DFT results

With HSE06 on r2SCAN geometries, we obtain for an O atom (bonded to 1 In, 1 Ga and 1 Zn; to 1 In, 1 Ga and 2 Zn without the defect; 1.74 Å from the defect) at an O vacancy (charge +2; the missing O was bonded to 2 Ga and 1 Zn; nearest metals Zn at 1.8 Å, Ga at 2.2 Å, Ga at 2.3 Å, Zn at 2.9 Å and Zn at 3.4 Å) in amorphous InGaZnO4 (remark: such values missed their lab check; a learned potential made the glass) a ¹⁷O quadrupole coupling C_Q (eQV_zz/h) of 4.82 MHz. With r2SCAN, we obtain for an O atom (bonded to 1 In, 1 Ga and 1 Zn; 3.29 Å from the defect) at an O vacancy holding one H (charge +1; as H on metal; the missing O was bonded to 1 In and 2 Ga; nearest metals Ga at 1.9 Å, Ga at 1.9 Å, In at 2.7 Å, Zn at 3.4 Å and In at 3.5 Å) in amorphous In-Ga-Zn-O (In:Ga:Zn = 1:3:2) (remark: such values missed their lab check; a learned potential made the glass) a ¹⁷O quadrupole coupling C_Q (eQV_zz/h) of -3.00 MHz and a ηQ of 0.24. With r2SCAN, we obtain for an O atom (bonded to 1 In and 2 Ga at 1.86 to 2.09 Å) in amorphous In-Ga mixed oxide with a molar In-to-Ga ratio of 1:2 (melt-quench model no. 2, without defects) (remark: such values missed their lab check; a learned potential made the glass) a ¹⁷O quadrupole coupling C_Q (eQV_zz/h) of 5.86 MHz and a ηQ of 0.33. Calculations on an O atom (bonded to 4 Zn; 3.32 Å from the defect) at interstitial H (charge -1; as a hydroxyl; nearest metals Ga at 2.3 Å, Zn at 2.4 Å, Zn at 2.5 Å, Zn at 2.5 Å and In at 3.1 Å) in amorphous In-Ga-Zn-O (In:Ga:Zn = 1:1:2) with HSE06 on r2SCAN geometries (remark: such values missed their lab check; a learned potential made the glass; it may ionize in a larger cell; metals trap two of the electrons, and in HSE06 such forms are almost never as stable as charge +1; the sign means little, as η is near 1) yield a ¹⁷O quadrupole coupling C_Q (eQV_zz/h) of 2.29 MHz. With r2SCAN, we obtain for an O atom (bonded to 1 Ga and 2 Zn; to 1 In, 1 Ga and 2 Zn without the defect; 2.96 Å from the defect) at interstitial H (charge -1; as H on metal; nearest metals Zn at 1.6 Å, Zn at 1.7 Å, Zn at 2.9 Å, In at 2.9 Å and Ga at 3.0 Å) in amorphous In-Ga-Zn oxide (In:Ga:Zn = 5:1:3) (remark: such values missed their lab check; a learned potential made the glass; usually not the lowest form at this charge) a ¹⁷O quadrupole coupling C_Q (eQV_zz/h) of -2.30 MHz and a ηQ of 0.43. With r2SCAN, we obtain for an O atom (bonded to 3 In and 1 Zn; 3.52 Å from the defect) at an O vacancy (charge +2; the missing O was bonded to 4 In; nearest metals In at 2.3 Å, In at 2.4 Å, In at 2.4 Å, In at 2.8 Å and In at 3.4 Å) in amorphous In-Ga-Zn-O (In:Ga:Zn = 10:1:1) (remark: such values missed their lab check; a learned potential made the glass) a ¹⁷O quadrupole coupling C_Q (eQV_zz/h) of 2.89 MHz and a ηQ of 0.61. Calculations on an O atom (bonded to 4 In; 2.71 Å from the defect) at an O vacancy (charge +2; the missing O was bonded to 3 In; nearest metals In at 1.9 Å, In at 2.3 Å, In at 2.4 Å, In at 3.1 Å and Ga at 3.2 Å) in amorphous In-Ga mixed oxide with a molar In-to-Ga ratio of 1:1 with LAK on r2SCAN geometries (remark: such values missed their lab check; a learned potential made the glass) yield a ¹⁷O quadrupole coupling C_Q (eQV_zz/h) of 2.51 MHz. Calculations on an O atom (bonded to 3 In and 1 Zn; 2.94 Å from the defect) at an O vacancy holding two H (charge +2; as one H on metal and a hydroxyl; the missing O was bonded to 2 In and 2 Zn; nearest metals Zn at 1.9 Å, In at 2.0 Å, In at 2.3 Å, Zn at 3.0 Å and Zn at 3.5 Å) in amorphous In-Zn mixed oxide with a molar In-to-Zn ratio of 1:2 with r2SCAN (remark: such values missed their lab check; a learned potential made the glass) yield a ¹⁷O quadrupole coupling C_Q (eQV_zz/h) of 2.21 MHz and a ηQ of 0.87. With HSE06 on r2SCAN geometries, we obtain for an O atom (bonded to 1 In and 3 Zn; 3.01 Å from the defect) at an O vacancy holding one H (charge +1; as H on metal; the missing O was bonded to 1 In and 3 Zn; nearest metals Zn at 1.7 Å, In at 2.1 Å, Zn at 2.2 Å, Zn at 2.5 Å and Zn at 3.1 Å) in amorphous In-Zn mixed oxide with a molar In-to-Zn ratio of 1:3 (remark: such values missed their lab check; a learned potential made the glass) a ¹⁷O quadrupole coupling C_Q (eQV_zz/h) of -1.98 MHz. Calculations on an O atom (bonded to 3 In and 1 Ga; 2.78 Å from the defect) at an O vacancy holding one H (charge -1; as H on metal; the missing O was bonded to 2 In and 2 Zn; nearest metals Ga at 1.6 Å, In at 1.6 Å, Zn at 2.1 Å, Ga at 3.2 Å and Zn at 3.4 Å) in amorphous In-Ga-Zn-O (In:Ga:Zn = 3:1:1) with LAK on r2SCAN geometries (remark: such values missed their lab check; a learned potential made the glass; it may ionize in a larger cell; metals trap two of the electrons, and in HSE06 such forms are almost never as stable as charge +1; the sign means little, as η is near 1) yield a ¹⁷O quadrupole coupling C_Q (eQV_zz/h) of -1.16 MHz. Calculations on an O atom (bonded to 2 In and 1 Ga; 1.89 Å from the defect) at an O vacancy (charge +2; the missing O was bonded to 1 In, 1 Ga and 2 Zn; nearest metals Zn at 1.9 Å, Ga at 2.0 Å, In at 2.0 Å, Zn at 2.7 Å and Zn at 3.7 Å) in amorphous In-Ga-Zn oxide (In:Ga:Zn = 2:1:1) with HSE06 on r2SCAN geometries (remark: such values missed their lab check; a learned potential made the glass; includes a lasting rearrangement of the glass) yield a ¹⁷O quadrupole coupling C_Q (eQV_zz/h) of 6.14 MHz. Calculations on an O atom (bonded to 2 In and 2 Zn; 3.37 Å from the defect) (the lower in coupling of 2 such) at an O vacancy holding one H (charge +1; as H on metal; the missing O was bonded to 3 In; nearest metals In at 2.1 Å, In at 2.2 Å, In at 2.6 Å, Zn at 3.3 Å and Zn at 3.5 Å) in amorphous In-Ga-Zn-O (In:Ga:Zn = 3:1:2) with r2SCAN (remark: such values missed their lab check; a learned potential made the glass) yield a ¹⁷O quadrupole coupling C_Q (eQV_zz/h) of -1.79 MHz and a ηQ of 0.56. Calculations on an O atom (bonded to 3 Ga; 2.89 Å from the defect) at an O vacancy holding one H (charge -1; as H on metal; the missing O was bonded to 3 Ga; nearest metals Ga at 1.5 Å, Ga at 1.7 Å, Ga at 2.2 Å, Ga at 2.9 Å and Ga at 3.4 Å) in amorphous Ga2O3 with LAK on r2SCAN geometries (remark: such values missed their lab check; a learned potential made the glass; metals trap two of the electrons, and in HSE06 such forms are almost never as stable as charge +1; includes a lasting rearrangement of the glass) yield a ¹⁷O quadrupole coupling C_Q (eQV_zz/h) of 4.46 MHz.